Calculations on HfN (space group R-3m) with r²SCAN yield an enthalpy of formation of -1.9 eV atom⁻¹. In the lab, HfN (B1, Fm-3m) shows a formation enthalpy of -88.2 kcal/mol (298 K).
Calculations on CsBAsO4F (space group P213) with HSEsol yield an enthalpy of formation of -2.2 eV atom⁻¹.
With r²SCAN+rVV10, we obtain for Au2SbI (space group P21/m) an enthalpy of formation of -0.1 eV atom⁻¹.
Calculations on Ir2Si3 (space group Cmc21) with r²SCAN yield an enthalpy of formation of -0.5 eV atom⁻¹.
Calculations on CuTeCl (space group Ibca) with optB86b-vdW yield an enthalpy of formation of -0.4 eV atom⁻¹.
With r²SCAN+U, we obtain for Sr3MnAsF5 (space group R-3m) an enthalpy of formation of -3.4 eV atom⁻¹.
Calculations on Ni10Co7Fe6Si7O40 (space group Cm) with r²SCAN yield an enthalpy of formation of -1.8 eV atom⁻¹.
With r²SCAN+rVV10, we obtain for Ge2S3F2 (space group P-3c1) an enthalpy of formation of -1.1 eV atom⁻¹.
With r²SCAN+rVV10, we obtain for Sn2VO3(BO3) (space group P21/c) an enthalpy of formation of -2.1 eV atom⁻¹.
With r²SCAN+U, we obtain for SrV2O5 (space group Cccm) an enthalpy of formation of -2.7 eV atom⁻¹.
With r²SCAN, we obtain for K2Nb3SbO11 (space group C2/c) an enthalpy of formation of -2.6 eV atom⁻¹.
Calculations on Ba3Mn4Hg2As4 (space group I4/mmm) with r²SCAN yield an enthalpy of formation of -0.9 eV atom⁻¹.
Calculations on Ga2GeO5 (space group Pnnm) with r²SCAN yield an enthalpy of formation of -2.0 eV atom⁻¹.
Calculations on SrCoMnN2 (space group P2/c) with r²SCAN yield an enthalpy of formation of -0.5 eV atom⁻¹.
With r²SCAN+rVV10, we obtain for Y3AlSb4 (space group Amm2) an enthalpy of formation of -0.9 eV atom⁻¹.
With r²SCAN, we obtain for Ba2ScCrN4 (space group P-1) an enthalpy of formation of -1.3 eV atom⁻¹.